Computed values

lead polonide (F-43m, cubic) / PET-MAD-S 1.6 (machine-learned potential) (remark: doubtful: the cell is unstable against strain in DFT) / elastic modulus C11: 24.92 GPa / elastic modulus C12: 23.06 GPa / elastic modulus C44: -3.49 GPa
CoPdSn6 intermetallic (R-3, rhombohedral) / SevenNet-0 (machine-learned potential) (remark: doubtful: the cell is unstable against strain in DFT) / elastic modulus C11: 76.45 GPa / elastic modulus C12: 60.44 GPa / elastic modulus C13: 54.06 GPa / elastic modulus C33: 71.80 GPa / elastic modulus C44: 6.21 GPa
Pb2SnSiAs4 (I-42m) / PET-MAD-S 1.6 (machine-learned potential) / elastic modulus C11: 37.03 GPa / elastic modulus C12: 37.17 GPa / elastic modulus C13: 41.91 GPa / elastic modulus C33: 88.43 GPa / elastic modulus C44: -44.41 GPa
Ba2CoB2O6 (R-3m, rhombohedral) / MACE-MPA-0 (machine-learned potential) / elastic modulus C11: 72.95 GPa / elastic modulus C12: 210.4 GPa / elastic modulus C13: 38.44 GPa / elastic modulus C33: 90.60 GPa / elastic modulus C44: -32.92 GPa
VTi2C2 (vanadium titanium carbide) (P63/mmc, hexagonal) / MACE-MPA-0 (machine-learned potential) / elastic modulus C11: 306.9 GPa / elastic modulus C12: 89.32 GPa / elastic modulus C13: 34.12 GPa / elastic modulus C33: 262.2 GPa / elastic modulus C44: -113.6 GPa
PdNi7Ge4 (palladium nickel germanide) (P-3m1, trigonal) / SevenNet-0 (machine-learned potential) / elastic modulus C11: 199.5 GPa / elastic modulus C12: 202.6 GPa / elastic modulus C13: 108.1 GPa / elastic modulus C33: 185.9 GPa / elastic modulus C44: 15.86 GPa
YBr3 (P63/m) / MACE-MPA-0 (machine-learned potential) (remark: doubtful: it relaxed to a cell whose proportions differ from the given one's by over 8%) / elastic modulus C11: -8.10 GPa / elastic modulus C12: 17.15 GPa / elastic modulus C13: 10.50 GPa / elastic modulus C33: 71.01 GPa / elastic modulus C44: 13.69 GPa
AuAl (P213) / r2SCAN (remark: doubtful: the cell is unstable against strain in DFT) / elastic modulus C11: 46.61 GPa / elastic modulus C12: 148.5 GPa / elastic modulus C44: 20.42 GPa
CoCuIn intermetallic (I4mm, tetragonal) / MACE-MPA-0 (machine-learned potential) / elastic modulus C11: 112.1 GPa / elastic modulus C12: 116.8 GPa / elastic modulus C13: 98.78 GPa / elastic modulus C33: 128.0 GPa / elastic modulus C44: 63.90 GPa
scandium nitride (P-6m2, hexagonal) / SevenNet-l3i5 (machine-learned potential) (remark: doubtful: the cell is unstable against strain in DFT) / elastic modulus C11: 375.1 GPa / elastic modulus C12: 180.9 GPa / elastic modulus C13: 4.54 GPa / elastic modulus C33: 554.8 GPa / elastic modulus C44: -7.54 GPa
MgAs2O6 (P-421m, tetragonal) / PBEsol (remark: doubtful: two programs disagree under PBEsol) / elastic modulus C11: 165.5 GPa / elastic modulus C12: 170.4 GPa
RbSiTe2 (I4/mcm, tetragonal) / PET-OMat-S (machine-learned potential) / elastic modulus C11: 22.51 GPa / elastic modulus C12: 10.99 GPa / elastic modulus C13: 9.28 GPa / elastic modulus C33: 54.97 GPa / elastic modulus C44: 5.25 GPa
Al5N4As (R-3m) / PET-OMAD-S (machine-learned potential) / elastic modulus C11: 374.6 GPa / elastic modulus C12: 124.6 GPa / elastic modulus C13: 134.7 GPa / elastic modulus C33: 64.66 GPa / elastic modulus C44: 59.75 GPa
NaBaCdP (sodium barium cadmium phosphide) (P4/nmm, tetragonal) / PBEsol (remark: doubtful: the cell is unstable against strain in DFT) / elastic modulus C11: 33.31 GPa / elastic modulus C12: 31.17 GPa / elastic modulus C13: 19.97 GPa / elastic modulus C33: 32.47 GPa / elastic modulus C44: 9.75 GPa
MnCrP2 (P63/mmc), on the lattice of MnWP2 / r2SCAN (remark: doubtful) / elastic modulus C11: -191.9 GPa / elastic modulus C12: -303.8 GPa / elastic modulus C13: -69.40 GPa / elastic modulus C33: 102.2 GPa / elastic modulus C44: 107.0 GPa
TiV5 intermetallic (P-3m1, trigonal) / PET-OMat-S (machine-learned potential) / elastic modulus C11: 161.4 GPa / elastic modulus C12: 145.9 GPa / elastic modulus C13: 135.0 GPa / elastic modulus C33: 175.7 GPa / elastic modulus C44: 32.04 GPa